Calculations on Ga$_{13}$Nb$_5$ [Cmmm, No. 65] (structure optimized with r2SCAN, axes chosen so that b > a > c) with LAK yield a resistivity–mean free path product for transport along a, constant-λ approximation of 25.4 ×10⁻¹⁶ Ω m², a b-axis ρ₀λ figure of merit in the constant-mean-free-path approximation of 49.1 ×10⁻¹⁶ Ω m², a product of bulk resistivity and electron mean free path for current along c, with constant mean free path of 21.3 ×10⁻¹⁶ Ω m² and a resistivity times electron mean free path (same λ for all states, from the directional mean of the conductivity) of 28.1 ×10⁻¹⁶ Ω m².

Calculations on BaLi$_2$Si [Pmmn, No. 59] (after r2SCAN structural relaxation, unit cell with a < c < b) with r2SCAN + SOC (remark: its Fermi surface is small, so slight doping could change this greatly) yield a resistivity–mean free path product for transport along a, constant-λ approximation of 150 ×10⁻¹⁶ Ω m², a b-axis ρ₀λ figure of merit in the constant-mean-free-path approximation of 303 ×10⁻¹⁶ Ω m², a product of bulk resistivity and electron mean free path for current along c, with constant mean free path of 265 ×10⁻¹⁶ Ω m² and a resistivity times electron mean free path (same λ for all states, from the directional mean of the conductivity) of 218 ×10⁻¹⁶ Ω m².

Calculations on B2 CdLu (relaxed using the r2SCAN functional) with LAK yield a ρ₀λ product (constant mean free path approximation) of 12.2 ×10⁻¹⁶ Ω m².

With LAK, we obtain for Bi5Cu4S10 [C2/m] (r2SCAN structure, axes b < c < a) a resistivity times electron mean free path (same λ for all states, from the directional mean of the conductivity) of 65.5 ×10⁻¹⁶ Ω m².

Calculations on Rh$_5$Y [P6/mmm, No. 191] with r2SCAN + SOC (remark: not checked against measurements; the phonons aren't converged; the lattice has imaginary phonons at 295 K in one or more functionals) yield a resistivity–mean free path product for transport along a, constant-λ approximation of 9.36 ×10⁻¹⁶ Ω m², a product of bulk resistivity and electron mean free path for current along c, with constant mean free path of 6.13 ×10⁻¹⁶ Ω m² and a directionally averaged resistivity–mean free path product, constant-λ approximation of 7.96 ×10⁻¹⁶ Ω m².

With r2SCAN meta-GGA, we obtain for Sn$_3$Sr$_5$ [I4/mcm, No. 140] (relaxed using the r2SCAN functional) (remark: the structure isn't fully relaxed; its Fermi surface is small, so slight doping could change this greatly) a resistivity–mean free path product for transport along a, constant-λ approximation of 306 ×10⁻¹⁶ Ω m², a product of bulk resistivity and electron mean free path for current along c, with constant mean free path of 541 ×10⁻¹⁶ Ω m² and a resistivity times electron mean free path (same λ for all states, from the directional mean of the conductivity) of 358 ×10⁻¹⁶ Ω m².

With LAK, we obtain for Li2PdSb [F-43m] (r2SCAN structure) a ρ₀λ product (constant mean free path approximation) of 11.7 ×10⁻¹⁶ Ω m².

With r2SCAN + SOC, we obtain for pyrite-type NiAs2 [Pa-3] (r2SCAN structure) a ρ₀λ product (constant mean free path approximation) of 36.7 ×10⁻¹⁶ Ω m².

Calculations on θ-Ni2Si [P63/mmc] (r2SCAN structure) with LAK (remark: the lattice has imaginary phonons at 295 K in one or more functionals) yield a resistivity–mean free path product for transport along a, constant-λ approximation of 7.77 ×10⁻¹⁶ Ω m², a product of bulk resistivity and electron mean free path for current along c, with constant mean free path of 9.32 ×10⁻¹⁶ Ω m² and a resistivity times electron mean free path (same λ for all states, from the directional mean of the conductivity) of 8.22 ×10⁻¹⁶ Ω m².

Calculations on W$_2$B (ditungsten boride) [I4/mcm, No. 140] (relaxed using the r2SCAN functional) with r2SCAN + SOC (remark: the lattice has imaginary phonons at 295 K in one or more functionals) yield a resistivity–mean free path product for transport along a, constant-λ approximation of 10.7 ×10⁻¹⁶ Ω m², a product of bulk resistivity and electron mean free path for current along c, with constant mean free path of 8.89 ×10⁻¹⁶ Ω m² and a resistivity times electron mean free path (same λ for all states, from the directional mean of the conductivity) of 10.0 ×10⁻¹⁶ Ω m².

With HSE06 hybrid DFT, we obtain for Pd$_2$Si$_2$Y [I4/mmm, No. 139] (relaxed using the r2SCAN functional) a resistivity–mean free path product for transport along a, constant-λ approximation of 15.1 ×10⁻¹⁶ Ω m², a product of bulk resistivity and electron mean free path for current along c, with constant mean free path of 7.61 ×10⁻¹⁶ Ω m² and a resistivity times electron mean free path (same λ for all states, from the directional mean of the conductivity) of 11.4 ×10⁻¹⁶ Ω m².

With HSE06 hybrid DFT, we obtain for Au$_4$In$_6$Rb [P$\bar{6}$m2, No. 187] (relaxed using the r2SCAN functional) a resistivity–mean free path product for transport along a, constant-λ approximation of 22.0 ×10⁻¹⁶ Ω m², a product of bulk resistivity and electron mean free path for current along c, with constant mean free path of 12.5 ×10⁻¹⁶ Ω m² and a resistivity times electron mean free path (same λ for all states, from the directional mean of the conductivity) of 17.5 ×10⁻¹⁶ Ω m².

With TASK, we obtain for Hf$_2$PbC (hafnium lead carbide) [P6$_3$/mmc, No. 194] (remark: not checked against measurements) a resistivity–mean free path product for transport along a, constant-λ approximation of 9.73 ×10⁻¹⁶ Ω m², a product of bulk resistivity and electron mean free path for current along c, with constant mean free path of 42.4 ×10⁻¹⁶ Ω m² and a directionally averaged resistivity–mean free path product, constant-λ approximation of 13.1 ×10⁻¹⁶ Ω m².

Calculations on B$_6$Os$_8$Y$_3$ [Fmmm, No. 69] (r2SCAN-relaxed structure, a < b < c) with HSE06 hybrid DFT yield a resistivity–mean free path product for transport along a, constant-λ approximation of 16.0 ×10⁻¹⁶ Ω m², a b-axis ρ₀λ figure of merit in the constant-mean-free-path approximation of 21.8 ×10⁻¹⁶ Ω m², a product of bulk resistivity and electron mean free path for current along c, with constant mean free path of 17.4 ×10⁻¹⁶ Ω m² and a resistivity times electron mean free path (same λ for all states, from the directional mean of the conductivity) of 18.1 ×10⁻¹⁶ Ω m².

Calculations on Hf$_2$Ni$_2$Sn [P4/mbm, No. 127] (relaxed using the r2SCAN functional) with DFT (PBEsol) yield a resistivity–mean free path product for transport along a, constant-λ approximation of 35.6 ×10⁻¹⁶ Ω m², a product of bulk resistivity and electron mean free path for current along c, with constant mean free path of 8.15 ×10⁻¹⁶ Ω m² and a resistivity times electron mean free path (same λ for all states, from the directional mean of the conductivity) of 16.8 ×10⁻¹⁶ Ω m².

With LAK, we obtain for Pd2Si [P-62m] (r2SCAN structure) a resistivity–mean free path product for transport along a, constant-λ approximation of 21.3 ×10⁻¹⁶ Ω m², a product of bulk resistivity and electron mean free path for current along c, with constant mean free path of 14.4 ×10⁻¹⁶ Ω m² and a resistivity times electron mean free path (same λ for all states, from the directional mean of the conductivity) of 18.3 ×10⁻¹⁶ Ω m².